Simulation summary

When ScGa₂AlO₆ (space group No. 8) (+4.5% biaxial strain in the (001) plane, other dimensions held) is calculated with DFT (LDA) (remark: doubtful), the harmonic mean of the directional hole effective masses is 1.174 m_e and the E(ε) − E(0) is 49.82 meV/atom. We ran DFT-PBE on Ti₂N₂O (space group No. 36) (remark: doubtful) and found that its harmonic mean of the directional hole effective masses is 2.021 m_e. We ran DFT-PBEsol on a sheet of HAlO2 (+1.2% uniaxial strain in its plane, at right angles to a shortest lattice vector) and found that its harmonic mean of the directional hole effective masses is 0.746 m_e, its E(ε) − E(0) is 0.847 meV/atom and its uniaxial stress as force per unit width (positive for tension) is 1.852 N/m. When zinc-blende InP (+2.4% biaxial strain in the (001) plane, other dimensions held) is calculated with DFT-PBE, the harmonic mean of the directional hole effective masses is 0.076 m_e. Measurements on unstrained InP (F-43m) find a hole mass of 0.64 m_e (density-of-states). We ran DFT-PBE on LiAg₃Cl₄ (space group No. 12) (+1.5% biaxial strain in the (001) plane) (remark: doubtful) and found that its harmonic mean of the directional hole effective masses is 1.004 m_e. We ran PBEsol+D3(BJ) on CdIn2Se2Te2 (space group C2) (+3% uniaxial strain along [100], other dimensions held) and found that its harmonic mean of the directional hole effective masses is 0.197 m_e, its E(ε) − E(0) is 7.047 meV/atom and its applied uniaxial stress (σ > 0 for tension) is 2.208 GPa. When HfPtS₂Se₂ (space group No. 6) (+4.5% shear strain between [010] and [100]) is calculated with DFT-PBEsol, the harmonic mean of the directional hole effective masses is 0.572 m_e. When PbHg₃Zn₂S₆ (space group No. 156) is calculated with DFT-PBE (remark: doubtful: the gap is so narrow that the bands may be inverted), the harmonic mean of the directional hole effective masses is 0.277 m_e. When CaLa₂S₄ (space group No. 122) (+1% biaxial strain in the (001) plane) is calculated with vdW-DF2, the harmonic mean of the directional hole effective masses is 0.829 m_e. When MgGeO₂ (space group No. 99) is calculated with DFT (LDA) (remark: doubtful), the harmonic mean of the directional hole effective masses is 1.545 m_e. We ran GLLB-SC on Ga₂AlSb₃ (space group No. 156) and found that its harmonic mean of the directional hole effective masses is 0.086 m_e. When PbZrO₃ (space group No. 38) (+1.6% biaxial strain in the (001) plane, other dimensions held) is calculated with DFT (r2SCAN), the harmonic mean of the directional hole effective masses is 0.650 m_e and the average in-plane stress (σxx + σyy)/2 (tensile > 0) is 5.244 GPa. We ran rev-vdW-DF2 on Ba₂YNbO₆ (space group No. 225) (+2% biaxial strain in the (111) plane) (remark: doubtful: the result may have an error that comes from the set-up or the analysis) and found that its harmonic mean of the directional hole effective masses is 1.411 m_e. We ran revPBE+D3(BJ) on GaP (space group No. 166) (at 12 GPa) and found that its harmonic mean of the directional hole effective masses is 0.252 m_e. Experimentally, GaP (F-43m) at ambient pressure has a hole mass of 0.6 m_e (weighted average). We ran PBEsol+D3 on InSbSe₃ (space group No. 160) (-0.75% biaxial strain in the (0001) plane) and found that its harmonic mean of the directional hole effective masses is 0.279 m_e, its E(ε) − E(0) is 0.894 meV/atom and its average in-plane stress (σxx + σyy)/2 (tensile > 0) is -0.707 GPa. We ran DFT-PBEsol on CdGeO₃ (space group No. 167) (-2% biaxial strain in the (0001) plane) and found that its harmonic mean of the directional hole effective masses is 1.763 m_e, its E(ε) − E(0) is 12.55 meV/atom and its average in-plane stress (σxx + σyy)/2 (tensile > 0) is -9.631 GPa.